According to GGA-PBEsol, Ru2RhNiAl4 (P4mm) has a K_0 of 203 GPa. At the GGA-PBEsol level, BaSiTe3 (C2/m) shows a ΔH_f of -0.71 eV per atom. According to GGA-PBEsol, Fe6Pt5Ni (#71) (+1% biaxial strain in the (100) plane) has a magnetic moment of 1.60 Bohr magnetons per atom. According to HSE, Sn2VTe4 (#2) (remark: doubtful: it includes the strain energy of another functional's geometry) has a ΔH_f of -0.37 eV per atom. According to r²SCAN, NbWMo2Co12 (#187) has a magnetic moment of 0.32 Bohr magnetons per atom. At the r²SCAN level, InTa3Bi5 (P6/mmm) (-1% biaxial strain in the (10-10) plane) shows a cell length c of 8.905 Å, a D_calc of 10.87 g cm⁻³, an average nearest-neighbor distance ⟨d_NN⟩ of 3.047 Å, a minimum first-shell coordination distance d_min of Bi of 2.881 Å, a longest Bi–X distance (X = first-shell neighbor) of 3.361 Å and a relative change in the (10-10) interplanar spacing of 0.589 %. According to PET-MAD-S 1.6 (machine-learned potential), orthorhombic bismuth triselenide (#62) (+2.25% shear strain between [010] and [001]) has a strain energy of 0.858 meV per atom and a shear stress τ of 0.399 GPa. At the GGA-PBEsol level, Ru2PtAl3 (#65) shows a frequency of the lowest Γ-point optical mode (negative values denote imaginary frequencies) of 111.7 cm⁻¹.